DFT results

CdNaPS4 in I-4 by TASK => hole mass (harmonic mean over directions) 1.853 m_e
intermetallic Pd2PtSn4 in C2/m by r2SCAN => volume 21.3 Å³ per atom
C23H12F3NO6S4 in P-1 by MS-B86bl => mean electron mass 5.18 electron masses
MnNaO5P in P-1, +4.5% shear, axes [001] and [010] by r2SCAN (remark: doubtful) => mean electron mass 2.13 electron masses
CaSbO3 in R-3, +4.5% shear strain between [11-20] and [0001] by PBE0 => computed smallest direct gap 3.679 eV, median energy of the optical transitions 8.430 eV
CGe3Si2Sn2 in Cmm2 by LDA => energy of formation 0.33 eV per atom
lanthanum iron cobalt carbide LaFe2CoC in P4/mmm by r²SCAN+SOC => net moment 1.20 μB per atom
C2H6Hg2O6S2 in C2/c by HSE06+D3(BJ) => computed smallest direct gap 4.332 eV, hole mass (harmonic mean over directions) 1.060 m_e
Cs6OSe2 in P-3m1, at 1.5 gigapascals by HSE06 => computed smallest direct gap 3.167 eV, hole mass (harmonic mean over directions) 1.105 m_e
calcium gold phosphide Ca2AuP in Cmcm by PBEsol => volume 25.5 Å³ per atom
intermetallic Hf4Mn in I4/m by HISS => density of states within about 0.2 eV of the Fermi level 0.689 states/eV per atom
intermetallic Ca2MgTl4Al2 in P-1, ordered, space group P-1, 67% unlike pairs by PET-OMAD-S (machine-learned potential) => bulk modulus 40 GPa